Calculated properties

tetragonal AgCaCuSi$_{2}$ (I-4m2) (at 4.5 GPa) was studied in r²SCAN (remark: without LO-TO splitting), where its ω$_{max}$(Γ) equals 469 1/cm.
SnGeSSe (R3m) was studied in GGA-PBEsol (remark: doubtful: it relaxed to a cell whose proportions differ from the given one's by over 8%; without LO-TO splitting), where its ω$_{max}$(Γ) equals 204 1/cm.
GaSnIO6 (P312) was studied in r²SCAN (remark: without LO-TO splitting), where its ω$_{max}$(Γ) equals 654 1/cm.
Within GGA-PBEsol, rhombohedral AgCl$_{3}$Mg (R-3) (+1.5% biaxial strain in the (0001) plane) (remark: without LO-TO splitting) is found to have an ω$_{max}$(Γ) of 284 1/cm.
K2NiF2Br2 (C2/m) was studied in MACE-MPA-0 (machine-learned potential) (remark: without LO-TO splitting), where its ω$_{max}$(Γ) equals 400 1/cm.
Within PBEsol+D3, rhombohedral AgBr$_{6}$Ca$_{2}$Li (R3) (remark: without LO-TO splitting) is found to have an ω$_{max}$(Γ) of 289 1/cm.
Within r²SCAN, tetragonal ordered ZnS$_{0.5}$Te$_{0.5}$ (P-4m2) (remark: without LO-TO splitting) is found to have an ω$_{max}$(Γ) of 263 1/cm.
Within EAM (force field), monoclinic AgAuPt$_{2}$ (P2/m) (+1% biaxial strain in the (001) plane) (remark: without LO-TO splitting) is found to have an ω$_{max}$(Γ) of 186 1/cm.
trigonal ordered Cd$_{0.75}$Zn$_{0.25}$S$_{0.5}$Te$_{0.5}$ (P3m1) was studied in r²SCAN (remark: without LO-TO splitting), where its ω$_{max}$(Γ) equals 306 1/cm.
CoPdNi2 (R3m) (+2.4% biaxial strain in the (0001) plane, other dimensions held) was studied in PET-OMat-S (machine-learned potential) (remark: without LO-TO splitting), where its ω$_{max}$(Γ) equals 275 1/cm.
Within GGA-PBEsol, HfVSi2O7 (C2) (at 3 GPa) (remark: without LO-TO splitting) is found to have an ω$_{max}$(Γ) of 1182 1/cm.
Ru5Ag3 (Amm2) was studied in GGA-PBEsol (remark: without LO-TO splitting), where its ω$_{max}$(Γ) equals 242 1/cm.
Mo2S3Te (Pm) was studied in r2SCAN+D3(BJ) (remark: without LO-TO splitting), where its ω$_{max}$(Γ) equals 441 1/cm.
Within LDA, L12 GeNi$_{3}$ (-4.5% biaxial strain in the (111) plane) (remark: without LO-TO splitting) is found to have an ω$_{max}$(Γ) of 390 1/cm.
Within HSE06, monoclinic NiTi (P2$_{1}$/m) (+1.2% shear strain between [100] and [010]) (remark: without LO-TO splitting) is found to have an ω$_{max}$(Γ) of 260 1/cm.
rhombohedral BaCuIr$_{2}$ (R3m) (-1.2% biaxial strain in the (0001) plane) was studied in r²SCAN (remark: without LO-TO splitting), where its ω$_{max}$(Γ) equals 232 1/cm.
Within r²SCAN, Ca2TlInBr5Cl (P1) (remark: without LO-TO splitting) is found to have an ω$_{max}$(Γ) of 243 1/cm.
Within r²SCAN, trigonal Br$_{6}$GaGeRb (P312) (remark: without LO-TO splitting) is found to have an ω$_{max}$(Γ) of 206 1/cm.
Within GGA-PBEsol, tetragonal Ag$_{2}$I$_{4}$Te (I4/m) (+1.6% biaxial strain in the (100) plane, other dimensions held) (remark: without LO-TO splitting) is found to have an ω$_{max}$(Γ) of 142 1/cm.
Within r²SCAN, orthorhombic FPdS$_{2}$ (C222$_{1}$) (remark: without LO-TO splitting) is found to have an ω$_{max}$(Γ) of 604 1/cm.
LiAgGa2S4 (I-42m) (+2.4% biaxial strain in the (001) plane, other dimensions held) was studied in LDA (remark: without LO-TO splitting), where its ω$_{max}$(Γ) equals 407 1/cm.
tetragonal ordered Hf$_{0.5}$Zr$_{0.5}$GeO$_{4}$ (I-4) was studied in r²SCAN (remark: without LO-TO splitting), where its ω$_{max}$(Γ) equals 797 1/cm.
tetragonal AsNY$_{2}$ (P4/mmm) was studied in r²SCAN (remark: without LO-TO splitting), where its ω$_{max}$(Γ) equals 287 1/cm.
Within MACE-MPA-0 (machine-learned potential), tetragonal Au$_{4}$HfMn (P4/mmm) (at 16 GPa) (remark: without LO-TO splitting) is found to have an ω$_{max}$(Γ) of 220 1/cm.